DFT results

Within PET-OMat-S (machine-learned potential), PtCoCuAl2 intermetallic (No. 8) is found to have a cell volume per atom of 14.6 A^3/atom.

Within GGA-PBEsol, Cs2ZnCl2Br2 (I4/mmm) is found to have a c33 of 29.98 GPa, a c44 of 2.94 GPa, a Poisson's ratio (Voigt–Reuss–Hill average) of 0.322, an isotropic aggregate V_P of 2.513 km/s, a transverse wave speed c_T in a polycrystalline solid of 1.287 km/s and a Debye temperature derived from elastic moduli of 135.2 K.

Within HSE, the sodium lanthanum tantalum oxide NaLa2TaO6 (No. 14) (+2% uniaxial strain along [100]) is found to have a calculated electronic band gap of 5.71 eV.

Within HSEsol, CoV intermetallic (No. 221) (remark: without LO-TO splitting) is found to have a highest-frequency Γ mode without LO–TO splitting of 263 cm⁻¹.